DFT results

| Formula | Symmetry | Case | Method | Remark | Result | expt. |
|---|---|---|---|---|---|---|
| In2GaAs3(11-20) surface | P3m1 | 8.5 Å thick | DFT (LDA) | - | ionization potential 5.11 eV | - |
| 3R-MoSe2 | R3m | sheet, 4 layers | MACE-MPA-0+D3(BJ) (machine-learned potential) | - | cleavage energy 0.52 J/m2 | - |
| FeNiTe2 | P-3m1 | (11-20) surface, 7.8 Å film | DFT-PBE | doubtful | calculated band gap 0.00 eV | - |
| PdNi4 | R-3m | - | MEAM (force field) | without LO-TO splitting | highest zone-center phonon 293 cm-1 | - |
| Ga2AlP3 | Imm2 | neutral interstitial Ga, 30-atom cell, chemical potentials of the pure elements | PET-OMAD-S (machine-learned potential) | - | formation energy 2.65 eV | - |
| pyrite-type MgF2 | - | - | PBE0@PBE | - | calculated band gap 9.75 eV | MgF2 (P42/mnm): optical gap 11.8 eV (single crystal) |
| HfSnSe2Te2 | Pm | neutral Se vacancy (next to 1 Hf and 2 Sn), 24-atom cell, chemical potentials of the pure elements | PBE+D3(BJ) | - | formation energy 1.49 eV | - |
| PtSiS(001) surface | P2_13 | 11.7 Å thick | vdW-DF-cx | doubtful: it includes the strain energy of another functional's geometry | surface energy 1.48 J/m2 | - |